DFT results

MACE-MPA-0 (machine-learned potential) run on Sc2InN3 (space group P-3m1, trigonal) finished: E_rel (reference: C2/m ordering, 44% unlike pairs) = 14.86 meV atom⁻¹